| Compound | Symmetry | Theory | Energy of formation [eV/atom] |
|---|---|---|---|
| TaNBrCl | C2/m | r2SCAN+rVV10 | -1.3 |